Simulation summary

compound  symmetry  case  functional  remark  result
wurtzite Al0.67Sc0.33N with In on 8.33% of the cation sites  -  stress-free, one quasi-random Al28Sc16In4N48 cell, uniform polarization reversal through the layered hexagonal structure  r2SCAN meta-GGA  not checked against measurements  ferroelectric switching energy barrier 112.1 meV per formula unit; E_reversed − E_initial (dopants fixed in place) 3.7 meV per formula unit; ½ΔP on switching, c-axis component 110.9 μC/cm2
reaction TiI* + H* → Ti* + HI* on Al-terminated γ-TiAl(110)  -  -  harmonic transition-state theory on r²SCAN+rVV10//rev-vdW-DF2  the same calculation in rev-vdW-DF2 missed its lab check on barriers; the energy of spin polarization is rev-vdW-DF2's; no saddle was found on the path; the slab's lower magnetic state isn't used  log10 of the forward rate constant in s⁻¹ at 200 °C, per site at unit coverages -15.8; log10 of the forward rate constant in s⁻¹ at 300 °C, per site at unit coverages -10.5; log10 of the forward rate constant in s⁻¹ at 400 °C, per site at unit coverages -6.7
underdense amorphous InGaZnO4 of density 4.75 g/cm³  -  O atom (bonded to 1 In and 2 Ga; 2.92 Å from the defect) at an O vacancy (charge 0; the missing O was bonded to 3 In; nearest metals In at 1.8 Å, In at 1.9 Å, In at 2.3 Å, Ga at 3.2 Å and Zn at 3.6 Å)  HSE06 on r²SCAN geometries  such values missed their lab check; a learned potential made the glass  ¹⁷O NMR quadrupolar coupling parameter C_Q 6.27 MHz
methylated a-SiO2 (SiOCH model) with 2.8 Si-CH3 and 1.4 OH per nm²  -  bis(diethylamino)silane adsorbed on a full inhibitor layer of (dimethylamino)trimethylsilane (bound by SiMe3(NMe2) + H* → SiC3H9* + C2H7N; 0.7 per nm²), 1.45 nm² cell, gas at 10 Pa  transition-state theory on optB88-vdW//r²SCAN+rVV10  not checked against measurements; one patch of a glass that a learned potential made; the slab may have a lower form; with estimated vibrations  log10 of the fractional coverage of physisorbed or chemisorbed intact molecules in equilibrium with the gas at 250 °C, not counting reactions -5.4
penetration of atomic oxygen into the aluminum-terminated (110) surface of Al3Ti  -  the most weakly bound atom of an adsorbed layer of 10.0 O atoms/nm² (7 per cell), with the others left on the surface, from its most stable site on the surface to that up to 2.15 Å deep  BEEF-vdW on rescaled rev-vdW-DF2 geometries  not checked against measurements; the layer reconstructs the surface, and other reconstructions may be lower; metastable, as a structure with one of the layer's atoms under the surface lies lower  overall energy barrier without zero-point correction 0.89 eV
monoclinic Hf0.5Zr0.5O2 (P21/c)  -  clamped to the polar phase's (111) plane at 0% biaxial strain, in its own lowest orientation, one quasi-random Hf16Zr16O64 cell  r²SCAN+rVV10  the monoclinic phase is strongly distorted  density 7.850 g/cm^3; effective polar vibrational mode frequency 286 cm⁻¹
beta-Si3N4  -  phosphorus-for-nitrogen substitution, charge -1, spin 1/2, on the N site with 3 Si at a mean 1.74 Å, about C1 symmetry, nucleus: Si with 3 N at 1.75 to 1.76 Å, 1 P at 2.18 Å and 1 Si at 2.45 Å, with the most spin  r²SCAN on HSE06 geometries  this charge is never the stable one; the isotropic part lacks core polarization  isotropic hyperfine interaction with the ²⁹Si nucleus -282 MHz; ²⁹Si anisotropic hyperfine parameter b (with A∥ = a + 2b) -34.5 MHz
wurtzite GaN co-doped with Zn (16.7% of cation sites) and Ti (16.7% of cation sites)  -  stress-free, one quasi-random Ga32Zn8Ti8N48 cell, single domain  r²SCAN+rVV10  this method missed its lab check  33 component of the piezoelectric strain tensor d 4.5 pm/V; 31 component of the piezoelectric strain tensor d -2.1 pm/V; 15 component of the piezoelectric strain tensor d -2.9 pm/V; effective piezoelectric coefficient d33,f of a clamped film along c 3.03 pm/V
TiSi2  Fddd  Ag on Ti's site  RPBE on r²SCAN geometries  not checked against measurements  Ag impurity formation energy, referenced to bulk Ag and bulk Ti 3.40 eV
SiO2/Si0.75Ge0.25(110) strained to Si  -  Si atom (bonded to 3 Si at 2.34 to 2.38 Å; 2.3 Å from the defect's centre; 2.5 Å into the Si0.75Ge0.25 from the interface) at a Si vacancy (charge -1; spin moment 1 μB; 4.5 Å into the Si0.75Ge0.25 from the interface) in a stack  PBEsol ΔSCF on HSE06 geometries  atoms' shifts narrowly missed their lab check; one small model of the interface; the mean of any spin-split line; the frozen core made Si's shifts 12% too large in test molecules  Si 2p core-level shift relative to the same atom in the defect-free structure -1.17 eV
Si(100)(2×1) with Cl–Si–Si–Cl dimers after replacement of Cl by F to a coverage of 6.8 × 10¹⁴ atoms/cm²  -  recoil ejection of F from the surface, kick along the outward normal to the F atom, which has 1 F-Si bond to the surface and is outermost, 1.18 nm² cell at 0 K, one trajectory after a recoil of 6.915 eV  r²SCAN molecular dynamics  -  outward z-displacement of F at time 6.73 fs 0.53 Å; outward z-displacement of F at time 14.89 fs 1.06 Å; outward z-displacement of F at time 25.4 fs 1.58 Å; outward z-displacement of F at time 36.56 fs 2.01 Å; outward z-displacement of F at time 53.1 fs 2.52 Å; outward z-displacement of F at time 72.29 fs 3.03 Å
amorphous Al2O3 with 7.2 OH per nm²  -  Mo(CO)6 adsorbed on a full inhibitor layer of butylphosphonic acid (bound by BuPO3H2 + OH* → PC4H10O3* + H2O; 5.4 per nm²), 1.11 nm² cell, gas at 10 Pa  transition-state theory on HSE06-D3(BJ)//r²SCAN+rVV10  not checked against measurements; one patch of a glass that a learned potential made; the reference layer relaxed to a lower form; the slab has a lower form; with estimated vibrations  log10 of the fractional coverage of physisorbed or chemisorbed intact molecules in equilibrium with the gas at 250 °C, not counting reactions -8.7
antiperovskite Y3SnC  -  r2SCAN structure  r²SCAN + Boltzmann transport with a constant mean free path  this method missed its lab check  295 K Hall concentration (unsigned, from the mean Hall coefficient) 0.906 ×10²² cm⁻³; μH(295 K) per nm of mean free path 3.05 cm²/(V s)
Ga1 N1  -  manganese-for-gallium substitution, net spin 2 μB at charge +2 and 3 μB at charge +1  DD-r²SCAN  such values missed their lab check  reorganization energy in charge state +2, from the optimized geometry of charge state +1 0.62 eV; electron–phonon coupling strength (Huang–Rhys factor) in charge state +2, from the geometry of charge state +1 11; effective mode energy in charge state +2, one-dimensional +2/+1 configuration coordinate 51 meV; reorganization energy in charge state +1, from the optimized geometry of charge state +2 0.76 eV; electron–phonon coupling strength (Huang–Rhys factor) in charge state +1, from the geometry of charge state +2 14; effective mode energy in charge state +1, one-dimensional +2/+1 configuration coordinate 51 meV
monoclinic HfO2  P21/c  Ni on Hf's site, charge +2, spin 1, about C1 symmetry, nucleus: O with 3 Hf at 2.02 to 2.18 Å, 2.76 Å from the atom with the most spin  PBEsol on HSE06 geometries  a lower, rearranged state exists  ¹⁷O Fermi contact term -3.34 MHz; anisotropic ¹⁷O hyperfine coupling constant b (A∥ = a + 2b) -6.59 MHz; Voronoi spin population of the atom 0.086 electrons
cassiterite (SnO2)  -  antimony-for-tin substitution, charge +1, no free-carrier scattering, 1e20 defects/cm³, 300 K, relaxation-time approximation  HSE06 (partly with r²SCAN force constants) + T-matrix and Boltzmann transport  the same calculation in r2SCAN missed its lab check on dopants that give free carriers; the defect's scattering is probably a little low  50% accumulation frequency of the lattice thermal conductivity 3.0 THz; phonon mean free path Λ corresponding to a normalized cumulative thermal conductivity of 50% 86 nm
Al1 N1  -  silver hopping between interstitial positions, path: the lowest for long-range travel within one plane, charge +1  HSE06 hybrid DFT  not checked against measurements  lowest principal component of the activation elastic dipole tensor, transition state minus the orientation average of the ground state (positive if the crystal expands) 1.2 eV; intermediate principal value of the saddle-point elastic dipole tensor relative to the orientation-averaged ground state (positive = expansive) 3.6 eV; largest eigenvalue of ΔPij = Pij(saddle) − ⟨Pij(ground state)⟩ averaged over orientations (positive for lattice expansion) 4.9 eV
single adatom of Cu on Ru(0001) with one quarter of its top-layer sites taken by In  -  -  r²SCAN+rVV10  this method missed its lab check on metal adatoms; the slab's magnetism may be an artefact; the added element's arrangement is assumed  Ead, free-atom reference (negative for exothermic adsorption) -3.527 eV
pristine Mo(110)  -  inhibitor layer of 1,3-diisopropylimidazol-2-ylidene (bound by IiPr → C9H15N2* + ½ H2), 1.54 nm² cell, 0.7 molecules per nm²  r²SCAN+rVV10  -  surface work function 3.64 eV
zincblende GeSi  -  barium-for-germanium substitution  HSE06 hybrid DFT  not converged with the cell's size  ZPL energy for electron capture by the 0 charge state 0.60 eV; relaxation energy for electron capture in charge state 0 0.21 eV; avg. phonon energy (e⁻ capture at q = 0) 21 meV; classical barrier for nonradiative electron capture in the 0 charge state 0.17 eV; Eem (radiative e⁻ capture, initial charge 0) 0.38 eV; FWHM at 300 K of the luminescence from electron capture by a centre of charge 0 0.25 eV
W on In's site with added H near the interface of amorphous Al2O3 on amorphous In3GaZn2O8  -  2.5 Å into the amorphous In3GaZn2O8 from interface 1  HSE06 hybrid DFT  one site in one model; shallow levels aren't counted; includes a wider rearrangement of the stack; its depth differs with its charge  lowest-formation-energy charge state across the whole amorphous In3GaZn2O8 band gap 4 e
(112) slab of tetragonal MoSi2 with one F atom substituted at the Mo site 1.1 Å below its Si-terminated surface  -  F relaxes off the site  rev-vdW-DF2  this method missed its lab check on pure metals; metastable, as the impurity lies over 1 eV lower away from the site  substitutional formation energy E_f (μ_F from gaseous HF minus 1/2 H2, μ_Mo from bulk solid Mo) 2.48 eV; energy of segregation from the corresponding site 5.0 Å deep to this site (negative if favorable) -1.65 eV
the gas-phase dissociative ionization e⁻ + GaCl(OEt) → GaCl⁺ + OEt + 2 e⁻  -  -  r²SCAN-D4//ωB97X-D3(BJ)  not checked against measurements; a structure keeps a stray imaginary mode  0 K thermochemical limit for the reaction 11.33 eV
(CH3)2NH adsorbed on the clean Ni(111) surface  -  coverage 1.20 per nm², intact  r²SCAN+rVV10  -  E_def,surf 0.12 eV; adsorbate deformation energy 0.03 eV; interaction energy of the strained adsorbate and surface in the distortion/interaction analysis -1.48 eV; nonlocal dispersion contribution to the adsorption energy -0.36 eV